Computed values

formula & space group & case & functional & density of states within about 0.4 eV of the Fermi energy [states/eV per atom] \\
\hline
Mn$_2$Ga & I4/mmm & - & WC & 0.935 \\
Ta$_2$Sn$_3$S$_2$Se$_8$ & P3m1 & P$_\text{S}$ (next to 3 Ta), 1 of 6 replaced & r2SCAN+D3(BJ) & 0.293 \\
Hf$_3$GaC & Cmcm & - & rMS-RPBEl & 0.543 \\
Sr$_2$Au$_4$Ga$_3$Al & C222 & Pd$_\text{Au}$ (site 3 of 3), 1 of 12 replaced & DFT-r2SCAN & 0.433 \\